Simulation summary

Formula & Symmetry & System & Theory & Remark & Theoretical band-gap energy [eV] \\
\hline
ZnBaCl4(001) & #60 & d_slab = 3.4 Å & hybrid DFT (HSE06) & - & 5.85 \\
NaTbS2 & R-3m & - & HISS & doubtful: the k-points may have missed a band edge, or a crossing of bands & 3.51 \\